{"formula": "Ag16Cd7PdSi8Se24S8", "sg": "Cm", "xc": "r²SCANh", "computed band gap [eV]": 0.63}
{"formula": "orthorhombic Cs2TiO3 (cesium metatitanate)", "sg": "Cmcm", "xc": "HSE06", "computed band gap [eV]": 5.08}
{"formula": "trigonal Li2VS2", "sg": "P-3m1", "xc": "HSE06", "computed band gap [eV]": 3.62}
{"formula": "hexagonal TlBiS2 (thallium bismuth sulfide)", "sg": "P6_3/mmc", "xc": "HSE06 with spin-orbit coupling", "computed band gap [eV]": 0.42, "experiment": "TlBiS2 (R-3m): band gap = 0.4 eV"}